DFT results

With r2SCAN, we obtain for the (010) MoSi2C3 surface in Imm2 (thickness t = 9.6 Å) (remark: doubtful: it includes the strain energy of another functional's geometry) a specific surface energy of 1.73 J/m^2.

Calculations on the (11-20) ordered Ta0.5Nb0.5C surface in P-6m2 (thickness t = 9.2 Å) with MACE-MPA-0 (machine-learned potential) yield a specific surface energy of 2.28 J/m^2.

Calculations on the (10-10) RhPt surface in R-3m (thickness t = 5.5 Å) with PBEsol yield a specific surface energy of 2.41 J/m^2.

With LDA, we obtain for the (100) Ni3Sn2 surface in Pnma (thickness t = 14.1 Å) (remark: doubtful: it includes the strain energy of another functional's geometry) a specific surface energy of 1.74 J/m^2.

With PBE, we obtain for the (001) ordered Hf0.5Zr0.5N surface in I41/amd (thickness t = 4.5 Å) (remark: doubtful: it includes the strain energy of another functional's geometry) a specific surface energy of 1.43 J/m^2.

Calculations on the (11-20) surface of SrGaAl in P-6m2 (4.4 Å film) with PET-MAD-S 1.6 (machine-learned potential) yield a specific surface energy of 0.95 J/m^2.

Calculations on the (100) surface of CuBiOTe in P4/nmm (6.0 Å film) with PBE+D3 yield a specific surface energy of 0.67 J/m^2.

Calculations on the (001) AuGa surface in Pnma (thickness t = 6.3 Å) with r2SCAN yield a specific surface energy of 0.87 J/m^2.

With MACE-MPA-0 (machine-learned potential), we obtain for the (010) Sr3P4 surface in Fdd2 (thickness t = 8.6 Å) a specific surface energy of 0.60 J/m^2.

With LDA, we obtain for the (100) ZrPtSi2 surface in Pmn21 (thickness t = 4.1 Å) a specific surface energy of 1.55 J/m^2.

With PBE, we obtain for the (11-20) InGaAlN3 surface in P3m1 (thickness t = 8.2 Å) a specific surface energy of 1.39 J/m^2.

With PBE, we obtain for the (110) IrRh surface in Pmmm (thickness t = 6.7 Å) a specific surface energy of 2.18 J/m^2.